DFT results

ScBiAl2O6 in R3 was studied in PBE, where its electron effective mass equals 0.64 m_e.